formula  space group  functional  formation energy [eV per atom]
Rb2K2BeP2  R-3m, rhombohedral  PBEsol  -0.35